## (001)-oriented Mo2GeB2 surface (space group Pmmn)
r2SCAN meta-GGA results
work function φ: 4.58 eV

## Mg-Mo-Zn-Ga compound MgMo5Zn4Ga10 (space group I4/m), (312) facet
r2SCAN meta-GGA results
work function φ: 4.28 eV

## zirconium niobium germanide (Zr4NbGe3) (space group I4/mcm), (211) facet
r2SCAN meta-GGA results
work function φ: 3.21 eV

## molybdenum nickel boride (Mo3Ni20B6) (space group Fm-3m), (311) facet, no spin
r2SCAN meta-GGA results
work function φ: 4.96 eV

## cerium tantalum carbide (CeTaC2) (space group Pnma), (102) facet
r2SCAN meta-GGA results
work function φ: 2.91 eV

## RhIr3Si2 (space group P21/m), (001) surface
r2SCAN meta-GGA results
work function φ: 5.04 eV

## vanadium boride (V5B6) (space group I41/amd), (114) facet
r2SCAN meta-GGA results
work function φ: 4.63 eV

## potassium scandium selenide (K4Sc14Se21) (space group C2/m), (001) facet
DFT-LDA results
work function φ: 1.56 eV

## Ni-Ir-Zn compound Ni9Ir2Zn (space group P-3m1), (20-21) facet
r2SCAN meta-GGA results
work function φ: 5.04 eV

## lanthanum iridium carbide (LaIrC2) (space group P41), (110) facet
r2SCAN meta-GGA results
work function φ: 3.05 eV

## barium gold silicide (BaAuSi) (space group P213), (100) facet
r2SCAN meta-GGA results
work function φ: 2.90 eV

## L12 Ni3Pt (space group Pm-3m), (211) surface
r2SCAN meta-GGA results
work function φ: 4.69 eV

## strontium lanthanum hafnium nitride (SrLaHf2N4) (space group R-3m), (01-15) facet
r2SCAN meta-GGA results
work function φ: 1.72 eV

## iron vanadium nitride (FeV3N4) (space group P-6m2), (0001) facet
r2SCAN meta-GGA results
work function φ: 5.92 eV

## titanium phosphide (TiP) (space group P63/mmc), (10-10) facet
r2SCAN meta-GGA results
work function φ: 4.42 eV

## tantalum gold carbide (Ta4Au4C3) (space group R-3m), (0001) facet
r2SCAN meta-GGA results
work function φ: 4.84 eV

## Zr30In5CBi18 (space group P-31m), (10-10) surface
DFT (PBEsol) results
work function φ: 4.06 eV

## yttrium gallium sulfide (Y3GaS2) (space group Immm), (001) facet
r2SCAN meta-GGA results
work function φ: 3.27 eV

## La-Cu-Bi compound LaCuBi2 (space group P4/nmm), (101) facet
r2SCAN+rVV10 results
work function φ: 4.15 eV

## (001)-oriented NbMoAs2S4 surface (space group P21/c)
DFT (PBEsol) results
work function φ: 6.11 eV

## Ta-Hg-Ga compound TaHg2Ga (space group P4/mmm), (110) facet
r2SCAN meta-GGA results
work function φ: 4.38 eV

## Mn-Os-Ir compound Mn3Os2Ir4 (space group I4/mmm), (109) facet
r2SCAN meta-GGA results
work function φ: 5.09 eV

## copper cadmium zinc telluride (CuCdZnTe3) (space group C2/m), (001) facet
r2SCAN+rVV10 results
work function φ: 6.06 eV

## bismuth sulfide (Bi2S) (space group P-3m1), (0001) facet
r2SCAN+rVV10 results
work function φ: 5.39 eV

## (111)-oriented B19 NbPt surface
r2SCAN meta-GGA results
work function φ: 4.44 eV

## strontium zirconium oxide (Sr3Zr2O6) (space group Cmc21), (100) facet
r2SCAN meta-GGA results
work function φ: 2.65 eV

## scandium tantalum carbide (ScTa3C3) (space group Cmcm), (001) facet
DFT (PBEsol) results
work function φ: 3.68 eV

## Mg-Zr-Rh compound MgZrRh2 (space group Fm-3m), (211) facet
DFT (PBEsol) results
work function φ: 3.80 eV

## Nb-Ag compound Nb3Ag (space group Pm-3n), (211) facet
r2SCAN meta-GGA results
work function φ: 3.89 eV

## ReCoB (space group Pnma), (011) surface, no spin
r2SCAN meta-GGA results
work function φ: 5.20 eV

## hafnium tungsten selenide (Hf9W4Se) (space group P63/mmc), (21-30) facet
r2SCAN meta-GGA results
work function φ: 3.36 eV

## Hf-Ti-W compound Hf2TiW3 (space group P63/mmc), (11-20) facet
r2SCAN meta-GGA results
work function φ: 3.75 eV